Calculated properties

HSE06 hybrid DFT predicts that O₃Os (P6/mmm) has an average DOS within approximately ±0.2 eV of the Fermi level of 0.360 states/eV per atom and an avg. Fermi velocity vF of 6.884 10⁵ m/s.